Relaxed structures from a DFT study of the gas-phase ligand exchange Sn(CH3)Cl + Al(CH3)3 → Sn(CH3)2 + Al(CH3)2Cl

They can include metastable forms and fragments. Learned potentials proposed many of the starting structures.

A free molecule (2 C, 6 H and 1 Sn atoms, singlet), relaxed in ωB97X-D3(BJ):
9
pbc="F F F"
Sn 0.05 1.449 0.47
C 1.29 0.266 -0.87
H 0.67 -0.128 -1.694
H 2.131 0.829 -1.302
H 1.69 -0.608 -0.329
C -1.287 -0.215 0.888
H -2.093 0.036 1.594
H -1.741 -0.567 -0.054
H -0.709 -1.062 1.297

An intermediate (1 Al, 4 C, 1 Cl, 12 H and 1 Sn atoms, singlet), relaxed in ωB97X-D3(BJ):
19
pbc="F F F"
Sn 0.049 -0.231 2.255
C -1.87 -1.241 2.226
H -2.488 -0.9 3.072
H -1.729 -2.33 2.327
H -2.416 -1.039 1.292
Cl -0.944 1.792 0.96
Al 0.415 0.768 -0.564
C 0.426 -1.26 0.065
H -0.5 -1.663 -0.37
H 0.808 -2.028 0.762
H 1.213 -1.288 -0.716
C 2.192 1.545 -0.343
H 2.196 2.613 -0.624
H 2.553 1.485 0.697
H 2.941 1.041 -0.979
C -0.56 0.692 -2.25
H -1.562 0.248 -2.128
H -0.024 0.096 -3.009
H -0.701 1.701 -2.673

The reactants' complex (1 Al, 4 C, 1 Cl, 12 H and 1 Sn atoms, singlet), relaxed in ωB97X-D3(BJ):
19
pbc="F F F"
Sn 1.153 -1.286 -0.27
C 3.028 -0.87 0.682
H 3.706 -1.726 0.537
H 3.487 0.011 0.207
H 2.907 -0.686 1.76
Cl 1.971 -1.269 -2.488
Al -1.166 0.101 -0.035
C 0.426 1.364 -0.177
H 1.09 1.394 -1.056
H -0.234 2.248 -0.297
H 1.019 1.546 0.732
C -2.168 -0.131 -1.692
H -2.841 -1.003 -1.656
H -1.499 -0.259 -2.559
H -2.798 0.754 -1.895
C -1.899 -0.034 1.771
H -1.115 -0.08 2.546
H -2.525 0.847 1.999
H -2.542 -0.921 1.893
